Calculated properties

With r²SCAN, we obtain for a Mg(Al) center in γ′-Cu₃Al (site fraction 1/8) a unit-cell edge length a of 4.201 Å, a cell length b of 5.163 Å, a c of 4.481 Å, an avg. dopant–NN distance (12 neighbors) of 2.623 Å and a lattice volume change on a per-atom basis of 0.844 %.
With r²SCAN, we obtain for a Ni(Ir) center (site 3 of 3) in RuIr₃ in #12 (site fraction 1/24) a unit-cell edge length a of 5.402 Å, a cell length b of 5.398 Å, a c of 8.104 Å, an avg. dopant–NN distance (12 neighbors) of 2.690 Å and a lattice volume change on a per-atom basis of -0.642 %.